- Si at the Σ17 (410)[001] symmetric tilt grain boundary in fcc Cu, 1.26 solute atoms per nm²: r²SCAN (remark: this method missed its lab check) most negative segregation energy among the sites, from the most stable site in bulk Cu (negative = attractive) -0.33 eV